Computed values

| Compound | Case | Functional | Remark | ¹⁷O quadrupole coupling C_Q (eQV_zz/h) [MHz] |
|---|---|---|---|---|
| InGaZnO4 with an amorphous structure | O atom (bonded to 3 In and 1 Zn; 3.75 Å from the defect) at interstitial H (charge +1; as a hydroxyl; nearest metals In at 2.5 Å, In at 2.7 Å, In at 2.7 Å, Ga at 2.7 Å and Ga at 2.8 Å) | HSE06 on r2SCAN geometries | such values missed their lab check; a learned potential made the glass | -2.15 |